Calculated properties

compound & symmetry & case & theory & remark & result \\
\hline
LuNiAl$_{4}$ & Cmcm, no. 63 & r2SCAN structure, axes a < c < b & r²SCAN + Boltzmann transport with a constant mean free path & this method missed its lab check; so anisotropic that a polycrystal's value can lie far from the mean & ordinary weak-field Hall coefficient at 295 K (negative if electron-like) (field along a) 3.01 ×10⁻¹⁰ m³/C; ordinary weak-field Hall coefficient at 295 K (negative if electron-like) (field along b) 1.81 ×10⁻¹⁰ m³/C; ordinary weak-field Hall coefficient at 295 K (negative if electron-like) (field along c) 1.71 ×10⁻¹⁰ m³/C; ordinary weak-field Hall coefficient at 295 K (negative if electron-like) (averaged over directions) 2.17 ×10⁻¹⁰ m³/C \\
Mo at the symmetric [1-100] tilt grain boundary with (11-21) boundary plane in hcp Ru & - & one solute atom per 0.84 nm² & GGA-PBEsol & only its sign in r2SCAN was checked against measurements & Rice-Wang change in the work of separation per solute atom (negative if embrittling) (solute at its most stable site on either fracture surface) -0.14 eV \\
H-passivated Si(100)-2×1 surface made up of H–Si–Si–H dimers & - & band of the symmetric C-H stretch of CH3 bonded to N (3 modes per cell) at the reacting site after the step Si-H* + Hf(NEtMe)4 → Si-Hf(NEtMe)3* + HNEtMe, 1.2 nm² cell & rev-vdW-DF2 & the product may have lower forms & mean length of the stretching bonds 1.109 Å \\
reaction Ti(N(CH3)2)2Cl2(g) + 13 AlH(CH3)2(g) → Al3Ti(s) + 2 Al(N(CH3)2)(CH3)2(g) + 6 Al(CH3)3(g) + 2 Al(CH3)2Cl(g) + 13/2 H2(g) & - & - & ωB97M-V with measured sublimation enthalpies and rev-vdW-DF2's formation energy of the solid & this method missed its lab check & reaction enthalpy at 298 K -7.46 eV \\
aqueous conversion of [Ca(C2O4)(H2O)6] (square antiprismatic, singlet, ligand bound by 2 carboxyl O) to [Ca(C2O4)(H2O)5] (capped trigonal prismatic, singlet, ligand bound by 2 carboxyl O) & - & balanced by liquid water; ligand, in any protonation state: oxalate & ωB97M-V/SMD//B3LYP-D4 with 12 explicit outer waters and a learned potential's vibrations & not checked against measurements; unsure by about 10 kJ/mol & standard Gibbs energy change at 25 °C 15.0 kJ/mol \\
α-cristobalite SiO$_{2}$(101) surface with 4.9 single silanol groups per nm² & - & Hf atom (in C8H21HfN2O; bonded to O and 2 N, and to 2 O of the surface) of the adsorbed product of the step O-Hf(NEt2)3* + H2O → O-Hf(NEt2)2(OH)* + HNEt2 (earlier: Hf(NEt2)4 binds at O-H and loses NEt2 as HNEt2), coverage 0.61 per nm² & HSE06 ΔSCF on r²SCAN+rVV10 geometries & its lab check passed, but had no case like this; its calibration, in a metal, may not carry over; the product may have lower forms; less sure for a transition metal in a compound & core-level Hf 4f7/2 binding energy (from the vacuum level of the adsorbate-free surface, calibrated to one measured line) 21.10 eV \\
Hf$_{2}$Ni$_{2}$Sn & P4/mbm, no. 127 & - & r²SCAN+SOC & not checked against measurements; the lattice has imaginary phonons at 295 K in one or more functionals & ballistic conductance per area (across the (001) plane) 0.698 ×10¹⁵ S/m²; ballistic conductance per area (across the (100) plane) 0.247 ×10¹⁵ S/m²; ballistic conductance per area (across the (110) plane) 0.240 ×10¹⁵ S/m²; ballistic conductance per area (across the (101) plane) 0.644 ×10¹⁵ S/m²; ballistic conductance per area (across the (111) plane) 0.603 ×10¹⁵ S/m²; ballistic conductance per area (mean over all planes) 0.435 ×10¹⁵ S/m² \\
gaseous AsBr3⁻ & - & doublet, anion of: arsenic tribromide & ωB97X-D3(BJ) & - & shortest As-Br distance (center to ligand) 2.338 Å; longest As-Br distance (center to ligand) 2.605 Å; smallest Br-As-Br angle 93 degrees; largest Br-As-Br angle 174 degrees \\